First-principles data

a-SiO2 with 4.1 surface OH sites per nm², band of the antisymmetric deformation of CH3 bonded to O (6 modes per cell) at the reacting site after the step O-H* + Si(nPr)(OMe)3 → O-Si(OMe)3* + C3H8, supercell cross-section 1.5 nm²; DFT (PBEsol) (remark: not checked against measurements; one small patch, and a learned potential made the glass; the product may have lower forms; rough, from few k-points); infrared intensity (per cell, summed over both in-plane directions) 41 km/mol